Computed values

When tetragonal PtCoBa2O6 [#139] is calculated with r²SCAN (remark: not the ground state; doubtful: the run may have ended in a false, metastable or unconverged electronic or spin state), the density of states within about 0.4 eV of the Fermi level is 0.445 states/eV per atom, the spin polarisation near the Fermi level is -84.04 % and the largest spin moment on one atom is 2.917 μB.
We ran OFR2 on molybdenum at the hafnium position (site 1 of 2) in rhombohedral Hf2CSe [#160] (site fraction 1/14) and found that its density of states within about 0.4 eV of the Fermi level is 0.252 states/eV per atom.
We ran rMS-RPBEl on a neutral As-on-Ti antisite in Ti4As3 [I-43d] (28-atom cell) and found that its density of states within about 0.4 eV of the Fermi level is 0.683 states/eV per atom.
We ran HSE06 on orthorhombic AlGaNiRu [#47] and found that its density of states within about 0.4 eV of the Fermi level is 0.185 states/eV per atom.
We ran MS-B86bl on hafnium at the lanthanum position (next to 3 Pt) in tetragonal Pt5IrLa8 [#82] (with 12.5% hafnium) and found that its density of states within about 0.4 eV of the Fermi level is 0.775 states/eV per atom.
When tin at the arsenic position (5-fold site) in orthorhombic Ag4Ba2SbAs3 [#21] (site fraction 1/9) is calculated with r²SCAN, the density of states within about 0.4 eV of the Fermi level is 0.329 states/eV per atom.
When lanthanum at the thorium position in cubic Laves phase ThMg2 (site fraction 1/8) is calculated with HSE06, the density of states within about 0.4 eV of the Fermi level is 0.831 states/eV per atom.
When trigonal In3PdCa3Ge2 [#157] is calculated with LDA, the density of states within about 0.4 eV of the Fermi level is 0.355 states/eV per atom.
We ran HSE06 on tungsten at the hafnium position in hexagonal InHf2N [#194] (site fraction 1/16) and found that its density of states within about 0.4 eV of the Fermi level is 0.294 states/eV per atom.
When NbPtCu4 [F-43m] is calculated with BLYP, the density of states within about 0.4 eV of the Fermi level is 0.508 states/eV per atom.
When neutral antisite platinum on the hafnium sublattice in orthorhombic Pd2PtHf [#63] (supercell of 32 atoms) is calculated with r²SCAN, the density of states within about 0.4 eV of the Fermi level is 0.384 states/eV per atom.
When Cr12Sn3Si [Fm-3] is calculated with r²SCAN, the density of states within about 0.4 eV of the Fermi level is 0.850 states/eV per atom and the energy of mixing from Cr3Si and Cr3Sn in the Pm-3n structure is 4.566 meV/atom.
When a neutral tantalum self-interstitial in hexagonal TaMo2VS8 [#187] (supercell of 36 atoms) is calculated with rVV10, the density of states within about 0.4 eV of the Fermi level is 0.381 states/eV per atom, the spin polarisation near the Fermi level is -9.96 %, the net spin moment of the cell is 3.27 μB and the largest spin moment on one atom is 0.736 μB.
When a neutral lanthanum vacancy defect in hexagonal CuNi4La [#187] (supercell of 36 atoms) is calculated with PBEsol, the density of states within about 0.4 eV of the Fermi level is 1.102 states/eV per atom, the spin polarisation near the Fermi level is -24.58 %, the net spin moment of the cell is 5.575 μB and the largest spin moment on one atom is 0.322 μB.
When a neutral tellurium vacancy defect in trigonal PtSc6Te2 [#157] (supercell of 27 atoms) is calculated with r²SCAN, the density of states within about 0.4 eV of the Fermi level is 1.048 states/eV per atom.
We ran r2SCAN+SOC on a neutral H interstitial in Zr2IrNi3Si4 [P-4m2] (40-atom cell) and found that its density of states within about 0.4 eV of the Fermi level is 0.387 states/eV per atom.
When monoclinic Sn4GeSi9 [#8] is calculated with HSE06, the density of states within about 0.4 eV of the Fermi level is 0.135 states/eV per atom.
We ran r²SCAN on neutral antisite tungsten on the niobium sublattice in trigonal Co4WNb [#164] (supercell of 36 atoms) and found that its density of states within about 0.4 eV of the Fermi level is 1.405 states/eV per atom.
When copper at the zinc position in monoclinic Zn2Ag2Au3 [#12] (site fraction 1/8) is calculated with PBEsol, the density of states within about 0.4 eV of the Fermi level is 0.259 states/eV per atom.
We ran BLYP on Fe substituting for Cu in Pt4Cu [C2/m] (1 in 6) (remark: doubtful: the average over energy may be far from the value at the Fermi level itself, and can even change the other way) and found that its density of states within about 0.4 eV of the Fermi level is 1.107 states/eV per atom.
When neutral antisite sodium on the strontium sublattice in trigonal Ta3Sr2NaO9 [#164] (supercell of 30 atoms) is calculated with BEEF-vdW, the density of states within about 0.4 eV of the Fermi level is 0.179 states/eV per atom.
We ran r²SCAN on tetragonal Pt5Nb4 [#139] and found that its density of states within about 0.4 eV of the Fermi level is 0.896 states/eV per atom.
We ran r2SCAN+SOC on TiV2WSi8 [P2] and found that its density of states within about 0.4 eV of the Fermi level is 0.367 states/eV per atom.
We ran r2SCAN+rVV10 on ruthenium at the iron position in tetragonal Pt2FeTi [#123] (site fraction 1/8) (remark: doubtful) and found that its density of states within about 0.4 eV of the Fermi level is 0.418 states/eV per atom, its spin polarisation near the Fermi level is -65.44 %, its net spin moment of the cell is 15.04 μB and its largest spin moment on one atom is 2.910 μB.